formula	system	method	remark	result
hydroxylated m-ZrO2(-111), bridging OH coverage 4.5 nm⁻²	H2O adsorbed on a full inhibitor layer of butanal (bound by butanal + H* → C4H9O*; 3.0 per nm²), A = 1.33 nm², P = 10 Pa	transition-state theory on optB88-vdW//r2SCAN+rVV10	r2SCAN+rVV10 missed its lab check on layers' densities and losses	log10 of the equilibrium fractional coverage by the intact molecule at 250 °C, ignoring reactions -1.2
amorphous Al2O3 with 7.2 OH per 100 Å² of surface	MoCl5 adsorbed on a full inhibitor layer of butanoic acid (bound by nPrCOOH + OH* → C4H7O2* + H2O; 4.5 per nm²), less one molecule per cell,, A = 1.11 nm², P = 10 Pa	transition-state theory on rev-vdW-DF2//r2SCAN+rVV10	not checked against measurements; one patch of a glass that a learned potential made; the reference layer relaxed to a lower form; the slab has a lower form; with estimated vibrations	log10 of the equilibrium fractional coverage by the intact molecule at 400 °C, ignoring reactions -4.1
amorphous HfO2 with 6.7 OH per 100 Å² of surface	(2,4-dimethylpentadienyl)(ethylcyclopentadienyl)ruthenium adsorbed, A = 1.19 nm², P = 10 Pa	transition-state theory on rev-vdW-DF2//r2SCAN+rVV10	not checked against measurements; one patch of a glass that a learned potential made	log10 of the equilibrium fractional coverage by the intact molecule at 250 °C, ignoring reactions -4.0
bare W(110)	MoCl5 adsorbed on a full inhibitor layer of bis(dimethylamino)dimethylsilane (bound by SiMe2(NMe2)2 → SiC4H12N* + C2H6N*; 1.3 per nm²), 1.48 nm² cell, gas at 10 Pa	transition-state theory on r2SCAN+rVV10	not checked against measurements; the adsorbed precursor is ionized, so this holds only at about one per cell; with estimated vibrations	log10 of the equilibrium fractional coverage by the intact molecule at 400 °C, ignoring reactions 0.0
clean TiN(100) surface	3-hexyne adsorbed, A = 1.16 nm², P = 10 Pa	transition-state theory on r2SCAN+rVV10	not checked against measurements	log10 of the equilibrium fractional coverage by the intact molecule at 250 °C, ignoring reactions -3.0
amorphous Si3N4 with 4.3×10¹⁴ cm⁻² NH2 and 4.3×10¹⁴ cm⁻² NH	(diethylamino)trimethylsilane adsorbed, A = 1.16 nm², P = 10 Pa	transition-state theory on ωB97M-V//r2SCAN+rVV10	not checked against measurements; one patch of a glass that a learned potential made; the slab has a lower form	log10 of the equilibrium fractional coverage by the intact molecule at 250 °C, ignoring reactions -6.1
amorphous SiO2 with 4.1 OH per 100 Å² of surface	HfCl4 adsorbed on a full inhibitor layer of tris(dimethylamino)(methyl)silane (bound by SiMe(NMe2)3 + H* → SiC5H15N2* + C2H7N; 1.4 per nm²), A = 1.45 nm², P = 10 Pa	transition-state theory on rev-vdW-DF2//r2SCAN+rVV10	not checked against measurements; one patch of a glass that a learned potential made; the slab has a lower form; with estimated vibrations	log10 of the equilibrium fractional coverage by the intact molecule at 250 °C, ignoring reactions -7.6
pristine Pt(111)	H2 adsorbed, A = 1.07 nm², P = 10 Pa	transition-state theory on rev-vdW-DF2//r2SCAN+rVV10	this method missed its lab check on desorption; its electronic state is in doubt	log10 of the equilibrium fractional coverage by the intact molecule at 250 °C, ignoring reactions -6.1